Computed values

zinc sulfide/Mg0.4375Zn0.5625S heterojunction on ZnS(001) / HSE06 + SOC / conduction band offset Ec(Zn0.5625Mg0.4375S) − Ec(ZnS): 0.064 eV / valence band offset Ev(ZnS) − Ev(Zn0.5625Mg0.4375S): 0.345 eV / calculated bandgap of ZnS: 3.388 eV / calculated bandgap of Mg0.4375Zn0.5625S: 3.797 eV
tungsten(110)–lithium fluoride (110) interface / r2SCAN+rVV10 (remark: this method failed a lab check: a work of adhesion's change between two substrates) / W_sep: 0.72 J/m^2 / W_adh (upper limit 2 × metal surface energy): 0.72 J/m^2 / contact angle: 145 deg
P63/mmc Zr(10-10) on Pnnm NiSb2(010) / r2SCAN+rVV10 / W_sep: 3.52 J/m^2 / closest atomic contact across the interface: 2.74 Å / work function of Zr minus that of NiSb2: -0.83 eV
Ag2BaGeS4(100) with a zirconium ditelluride (0001) overlayer / r2SCAN+rVV10 / closest atomic contact across the interface: 3.45 Å / potential step due to the interface dipole: -0.05 eV
gallium phosphide/gallium arsenide heterojunction on AlAs0.25P0.75(001) / HSE06 + SOC / conduction band offset Ec(GaAs) − Ec(GaP): -0.004 eV / valence band offset Ev(GaP) − Ev(GaAs): -0.568 eV / calculated bandgap of GaP: 2.001 eV / calculated bandgap of GaAs: 1.429 eV
ruthenium diselenide (100)/magnesium oxide (100) heterojunction / r2SCAN+rVV10 with HSE06 band edges / valence band offset Ev(RuSe2) − Ev(MgO): 0.73 eV / conduction band offset Ec(RuSe2) − Ec(MgO): -4.74 eV
I41/amd YSi2(001) on P4/nmm CaHI(001) / r2SCAN+rVV10 with HSE06 band edges (remark: this method failed a lab check: a barrier's change between two metals on one substrate) / n-type Schottky barrier: 1.37 eV / p-type Schottky barrier: 2.54 eV
magnesium germanium arsenide (001)/cubic copper(I) iodide (100) heterojunction / r2SCAN+rVV10 with dielectric-dependent hybrid r2SCAN band edges (remark: not checked against measurements) / valence band offset Ev(MgGeAs2) − Ev(CuI): -0.36 eV / conduction band offset Ec(MgGeAs2) − Ec(CuI): -1.61 eV